- trigonal Ag<sub>3</sub>La<sub>12</sub>CaGe<sub>4</sub>S<sub>28</sub> [P3, No. 143]: r2SCANh formation energy -1.85 eV per atom
- triclinic C<sub>4</sub>P<sub>2</sub>F<sub>12</sub>(021) [P-1, No. 2]: r2SCAN+rVV10 E<sub>surf</sub> 0.10 J m-2
- Sn3WO6 [R-3], carriers: electrons: HSE minimum eigenvalue of the electron effective mass tensor at the HSE06 level 0.88 m_0, maximum eigenvalue of the electron effective mass tensor at the HSE06 level 0.90 m_0, assured electron density-of-states effective mass (HSE06) 1.78 m_0, n-type Fermi surface complexity factor N<sub>v</sub>*K* from HSE06 2.8, assured n-type complexity factor calculated with the HSE06 hybrid functional 2.8, smallest HSE06 direct gap between the first and second conduction bands near the band edge 0.37 eV
- triclinic Ag<sub>16</sub>Cu<sub>8</sub>OsO<sub>32</sub>P<sub>7</sub> [P1, No. 1]: r2SCANh (remark: the magnetic order is undecided) largest local moment 0.31 μ_B, saturation magnetisation μ_0M_s 0.01 T
- tetragonal IrScLa [P4/nmm, No. 129]: r2SCAN+rVV10 calculated bandgap energy 0.00 eV
- In8Mo(PF6)7F6 [P-1], (121) surface: r²SCAN E<sub>surf</sub> 0.10 J m-2
- A15 IrTi<sub>3</sub>(211) [Pm-3n, No. 223]: r2SCAN+rVV10 E<sub>surf</sub> 2.35 J m-2
- CoMn(PO4)2 [P21/m]: r2SCAN+U formation energy -2.11 eV per atom
- rhombohedral Hf<sub>4</sub>CaN<sub>5</sub>(0001) [R-3m, No. 166]: r²SCAN E<sub>surf</sub> 1.71 J m-2
- trigonal SnTi<sub>2</sub>O<sub>6</sub> [P-31m, No. 162]: r²SCAN density ρ 5.32 g/cc, energy relative to the most stable decomposition products 45 meV per atom, crystal binding energy relative to isolated atoms 6.07 eV per atom
- rhombohedral Bi<sub>2</sub>Pb<sub>3</sub>Se<sub>6</sub> [R-3m, No. 166], neutral Se monovacancy: HSE06+D3 M<sub>tot</sub>(with vacancy) − M<sub>tot</sub>(pristine) 0.00 μ_B
- hexagonal Al<sub>9</sub>Ni<sub>2</sub>Sr(21-31) [P6/mmm, No. 191], no spin: r²SCAN E<sub>surf</sub> 1.11 J m-2
- zinc-blende cadmium telluride [F-43m, No. 216]: derived from HSE06, and from the study of doping limits (r2SCAN+rVV10, against HSE06's band edges) doping-limit window width 2.10 eV
- orthorhombic CoFe<sub>14</sub>Mn [Cmmm, No. 65]: r²SCAN lowest antisite pair formation energy -0.18 eV
- Nd$_{2}$CuGe$_{3}$(0 1 2) surface [Fmmm, #69]: r²SCAN work function φ 3.78 eV
- tetragonal RhNi<sub>2</sub>Zr(101) [P4/mmm, No. 123]: r²SCAN work function φ 4.03 eV